DFT results

With r2SCAN molecular dynamics, we obtain for the recoil ejection of Ga(OH) from the surface of GaAs(110) terminated by one OH per surface Ga atom and one H per surface As atom (kick along the outward normal to the group Ga(OH) as a whole, which has 3 Ga-As bonds to the surface and whose Ga lies 1.94 Å below the highest atom, 1.35 nm² cell at 0 K, one trajectory after a recoil of 6.641 eV) (remark: may be off, as the trajectory didn't conserve energy well) a kinetic energy of the Ga(OH) along the normal (at 167.8 fs) of 0.30 eV and a kinetic energy of the Ga(OH) along the normal (at 232.3 fs) of 0.26 eV.

Calculations on Ti on Mo's site beside a vacancy of Te in free-standing monolayer 2H-MoTe2 with r2SCAN+rVV10 (remark: not checked against measurements) yield a formation energy when neutral (from hcp Ti, bcc Mo and solid Te) of 1.49 eV.